## Cl on O's site in amorphous In-Ga-Zn oxide (In:Ga:Zn = 2:1:2), at an O site originally bonded to Zn at 1.88 Å, Ga at 2.07 Å, In at 2.16 Å, In at 2.34 Å
DD-PBE0 results
remark: a learned potential made the glass; not checked against measurements; one site in one model
E_c − ε(−/+): -0.22 eV

## F occupying the oxygen site in amorphous 1:2:1 In-Ga-Zn oxide, in place of an O atom that had two Ga neighbors at 1.84 and 1.87 Å and one Zn neighbor at 2.33 Å
HSE06 (relaxed in HSE06) results
remark: a learned potential made the glass; not checked against measurements; one site in one model; includes a lasting rearrangement of the glass
E_c − ε(−/+): -0.67 eV

## self-trapped holes (a peroxide at charge +2) in amorphous In-Ga-Zn oxide (In:Ga:Zn = 1:3:2), on atoms within a few Å of an O site at the top of the valence band, originally bonded to Ga at 1.82 Å, Zn at 1.91 Å, Zn at 2.07 Å
r2SCAN results
remark: a learned potential made the glass; not checked against measurements, and a related check on crystals missed; a single hole may be bound too weakly; one site in one model; the holes would rather be in the valence band
E_c − ε(+/2+): 1.96 eV
donor ionization energy (0/+): 1.88 eV
ε(+/2+) − E_v: -0.19 eV
ε(0/+) − E_v: -0.11 eV

## O interstitial in amorphous In-Ga-Zn-O (In:Ga:Zn = 4:2:3), at a site where it rests at charge 0 as a peroxide ion, with O bonded to Ga at 1.89 Å, Zn at 2.09 Å, and O bonded to Ga at 2.05 Å, Zn at 2.25 Å, In at 2.40 Å
HSE06 results
remark: a learned potential made the glass; not checked against measurements, and a related check on crystals missed; a single hole may be bound too weakly; one site in one model
E_c − ε(−/0): -0.21 eV
E_c − ε(2−/−): 1.30 eV
acceptor ionization energy (−/0): 2.41 eV
ε(2−/−) − E_v: 0.91 eV

## F on O's site in amorphous In-Ga-Zn oxide (In:Ga:Zn = 3:1:2), at an O site originally bonded to Ga at 1.85 Å, Zn at 2.02 Å, Zn at 2.05 Å, In at 2.11 Å
HSE06 (relaxed in HSE06) results
remark: a learned potential made the glass; not checked against measurements; one site in one model; the ion has left its site, so it's more like an interstitial near a neutral vacancy; includes a lasting rearrangement of the glass
E_c − ε(−/+): -0.74 eV

## self-trapped holes (a peroxide at charge +2) in amorphous In-Ga-Zn oxide (In:Ga:Zn = 5:1:3), on atoms within a few Å of an O site at the top of the valence band, originally bonded to Zn at 1.90 Å, Zn at 1.94 Å, Zn at 1.95 Å, In at 2.64 Å
DD-PBE0 results
remark: a learned potential made the glass; not checked against measurements, and a related check on crystals missed; one site in one model
E_c − ε(0/2+): 1.41 eV
ε(0/2+) − E_v: 1.47 eV

## F on O's site in amorphous In-Zn oxide (In:Zn = 2:1), at an O site originally bonded to In at 2.04 Å, In at 2.05 Å, In at 2.11 Å
r2SCAN results
remark: a learned potential made the glass; not checked against measurements; one site in one model; the ion has left its site, so it's more like an interstitial near a neutral vacancy; in a larger cell the conduction band may take its electrons
E_c − ε(−/+): -1.16 eV

## hydrogen interstitial (H_i) in amorphous Ga-Zn oxide with Ga:Zn = 5:1, 174-atom supercell, sample 2
HSE06 results
remark: a learned potential made the glass; not checked against measurements; the RPA puts such levels lower in energy
+1/-1 charge-state transition level measured downward from the CBM (each charge at its preferred site, non-hydride configurations excluded at -1): -0.12 eV
E_CBM − ε(+1/-1), each charge state in its own ground-state site: 0.06 eV

## F occupying the oxygen site in amorphous 1:4:1 In-Ga-Zn oxide, in place of an O atom that had two Ga neighbors at 1.81 and 1.87 Å and one Zn neighbor at 1.94 Å
HISS results
remark: a learned potential made the glass; not checked against measurements; one site in one model
E_c − ε(−/+): -0.13 eV

## N-doped amorphous Ga-Zn-O (one N_O, Ga:Zn = 1:2), where the host O had one 1.92 Å bond to Ga and three bonds to Zn of 1.96, 1.99 and 2.09 Å
HSE06 results
remark: a learned potential made the glass; not checked against measurements, and a related check on crystals missed; the RPA puts such levels lower in energy; one site in one model
E_c − ε(−/+): 1.40 eV

## F-doped amorphous In-Zn-O (one F_O, In:Zn = 1:5), O site originally coordinated by four Zn atoms at 1.94, 1.94, 1.96 and 1.96 Å
HSE06 (relaxed in HSE06) results
remark: a learned potential made the glass; not checked against measurements; one site in one model; includes a lasting rearrangement of the glass
E_c − ε(−/+): -0.68 eV

## interstitial O2 molecule in amorphous In-Ga-Zn oxide (In:Ga:Zn = 2:1:1), at a site beside a void where it rests at charge 0 as a triplet O2 molecule, with O bonded to In at 2.54 Å, In at 2.57 Å, and O bonded to no metal
DD-PBE0 results
remark: a learned potential made the glass; not checked against measurements, and a related check on crystals missed; one site in one model; includes a lasting rearrangement of the glass
E_c − ε(2−/0): 1.20 eV
E_c − ε(2−/−): 1.10 eV

## O-site F dopant in a-InGaZnO4 (3 K/ps quench), O site, originally CN = 3 with r(O–Ga) = 1.89, 1.89, 1.92 Å
HSE06 (relaxed in HSE06) results
remark: a learned potential made the glass; not checked against measurements; one site in one model; includes a lasting rearrangement of the glass
E_c − ε(−/+): -0.62 eV

## oxygen interstitial (O_i) in amorphous In-Zn oxide with In:Zn = 1:1, at a site where it rests at charge 0 as a peroxide ion, with O bonded to Zn at 2.04 Å, In at 2.19 Å, In at 2.21 Å, and O bonded to Zn at 2.16 Å, In at 2.23 Å
DD-PBE0 results
remark: a learned potential made the glass; not checked against measurements, and a related check on crystals missed; a single hole may be bound too weakly; one site in one model
E_c − ε(−/0): 0.80 eV
E_c − ε(2−/−): 0.96 eV
acceptor ionization energy (−/0): 1.81 eV
ε(2−/−) − E_v: 1.65 eV

## N-doped amorphous In-Ga-O (one N_O, In:Ga = 1:5), O site, originally CN = 3 with r(O–Ga) = 1.84, 1.90, 1.98 Å
r2SCAN results
remark: a learned potential made the glass; not checked against measurements, and a related check on crystals missed; the RPA puts such levels lower in energy; one site in one model; includes a lasting rearrangement of the glass
E_c − ε(−/+): 0.86 eV

## an interstitial O2 molecule in amorphous Ga-Zn oxide (Ga:Zn = 1:1), at a site beside a void where it rests at charge 0 as a triplet O2 molecule, with O bonded to no metal, and O bonded to no metal
HISS results
remark: a learned potential made the glass; not checked against measurements, and a related check on crystals missed; one site in one model; includes a lasting rearrangement of the glass
E_c − ε(2−/0): 1.48 eV
E_c − ε(2−/−): 1.93 eV